We ran r2SCAN+U on NaCrF<sub>6</sub> (space group R-3) (remark: the magnetic order is undecided) and found that its net magnetic moment μ is 0.1 Bohr magnetons per atom.
We ran r2SCAN+rVV10 on AuSc<sub>15</sub>Ge<sub>8</sub>Se<sub>32</sub> (space group C2/m) and found that its theoretical density is 4.65 g/cm3, its E<sub>compound</sub> − E<sub>competing</sub> phases is 106 meV atom⁻¹ and its cohesion energy is 4.61 eV per atom.
When CaYGaO<sub>4</sub> (space group Pnma) is calculated with DFT-HSE06, the E<sub>f</sub> is -2.8 eV per atom.
When BaW6O12 (space group R-3) is calculated with DFT-HSE06, the calculated smallest direct gap is 3.06 eV.
We ran DFT-r2SCAN on Y<sub>4</sub>AlSi<sub>3</sub> (space group I4/mcm) (remark: the magnetic order is undecided) and found that its largest site-resolved magnetic moment is 0.04 Bohr magnetons, its J<sub>s</sub> is 0.04 T and its abs((N_↑ − N_↓)/(N_↑ + N_↓)) at E<sub>F</sub> is 16 %.
When Mg<sub>31</sub>Pd<sub>2</sub>Zr<sub>15</sub>O<sub>64</sub> (space group P1) is calculated with DFT-HSE06, the calculated E<sub>g</sub>^SOC is 2.47 eV.
We ran DFT-r2SCAN on Sr<sub>5</sub>Bi<sub>2</sub>O<sub>2</sub> (space group P4/mmm) and found that its theoretical density is 5.66 g/cm3 and its cohesion energy is 4.07 eV per atom.
When ZrCo<sub>4</sub>B<sub>4</sub> (space group P4<sub>2</sub>/n) is calculated with DFT-r2SCAN, the E<sub>f</sub> is -0.5 eV per atom.
When ZrSi<sub>2</sub>O<sub>6</sub> (space group C2/c) is calculated with DFT-r2SCAN, the E<sub>f</sub> is -3.2 eV per atom.
When Ca<sub>2</sub>HfO<sub>4</sub> (space group Pbam) is calculated with DFT-HSE06, the calculated smallest direct gap is 5.48 eV, the theoretical density is 5.82 g/cm3 and the E<sub>compound</sub> − E<sub>competing</sub> phases is 0 meV atom⁻¹.
When Ta<sub>4</sub>Ag (space group C2/m) is calculated with DFT-r2SCAN, the net magnetic moment μ is 0.0 Bohr magnetons per atom.
We ran DFT-HSE06 on CaAu<sub>2</sub>HfO<sub>4</sub> (space group P2/m) and found that its calculated VBM–CBM gap is 3.1 eV.
When KIn(O<sub>2</sub>)F<sub>2</sub> (space group P4<sub>2</sub>/mmc) is calculated with DFT-r2SCAN, the E<sub>f</sub> is -1.9 eV per atom.
When RbIr<sub>4</sub>In<sub>6</sub> (space group P-6m2) is calculated with r2SCAN+rVV10, the E<sub>f</sub> is -0.1 eV per atom.
When NaSc7Hf2N10 (space group R3m) (no spin) is calculated with DFT-r2SCAN, the E<sub>f</sub> is -2.0 eV per atom.
We ran DFT-r2SCAN on CsSc2ThAsTe3 (space group P-3m1) and found that its volume per atom is 31 Å³ per atom.